Computed values

a-SiO2 (4.1 OH/nm²), reaction O-H* + HfCp(NMe2)3 → O-Hf(C5H5)(NMe2)2* + HNMe2 (HfCp(NMe2)3 = (cyclopentadienyl)tris(dimethylamido)hafnium) at a full inhibitor layer of trimethoxy(propyl)silane (bound by Si(nPr)(OMe)3 + H* → SiC5H13O2* + CH4O; 2.8 per nm²), in-plane cell area 1.45 nm², pressure of the gas 10 Pa by transition-state theory on r2SCAN+rVV10 (remark: not checked against measurements; a higher saddle may lie on the way; a spectator ligand has slipped on or left its metal; no saddle was found; one patch of a glass that a learned potential made; the products lie above the transition state; the slab has a lower form; with estimated vibrations) => log10(r_net / s⁻¹) per site at 150 °C, competing reactions neglected -33.0, log10(r_net / s⁻¹) per site at 250 °C, competing reactions neglected -27.5, log10(r_net / s⁻¹) per site at 350 °C, competing reactions neglected -23.7
a-Si3N4 surface bearing 4.3 NH2 groups and 4.3 NH groups per nm², reaction Hhfac → hfac* + H* (by O-H scission, opening one of the surface's Si-N bonds; Hhfac = hexafluoroacetylacetone (enol)), in-plane cell area 1.16 nm², pressure of the gas 10 Pa by transition-state theory on HSE06-D3(BJ)//r2SCAN+rVV10 (remark: r2SCAN+rVV10 missed its lab check on sticking probabilities; its edge-sharing tetrahedra may be unusually reactive; one patch of a glass that a learned potential made; the product can fall back, so it assumes a further step that takes 1 s; the slab has a lower form; with estimated vibrations) => log10(r_net / s⁻¹) per site at 150 °C, competing reactions neglected -5.7, log10(r_net / s⁻¹) per site at 250 °C, competing reactions neglected -7.3, log10(r_net / s⁻¹) per site at 350 °C, competing reactions neglected -8.3, log10(r_net / s⁻¹) per site at 450 °C, competing reactions neglected -9.1